crystal, symmetry, method, result
Ca2PdAs, "P21/m, monoclinic", r²SCAN, Ca 3d projected DOS at the Fermi level (states/eV per Ca atom) 0.37; Pd 4d projected DOS at the Fermi level (states/eV per Pd atom) 0.20; As 4s projected DOS at the Fermi level (states/eV per As atom) 0.035; As 4p projected DOS at the Fermi level (states/eV per As atom) 0.60
RbTl3U2Te6, "C2/m, monoclinic", r2SCAN+rVV10, average Bader volume of Rb 28.0 Å³; average Bader volume of Tl 33.8 Å³; average Bader volume of U 23.6 Å³; average Bader volume of Te 44.7 Å³
Cu5AuGe2, "I4/mmm, tetragonal", r²SCAN, mean atomic volume 13.4 Å^3/atom
CoIn3, "P42/mnm, tetragonal", r²SCAN, elastic constant C11 152 GPa; elastic constant C12 52.9 GPa; elastic constant C13 57.1 GPa; elastic constant C33 116 GPa; elastic constant C44 54.3 GPa; elastic constant C66 50.4 GPa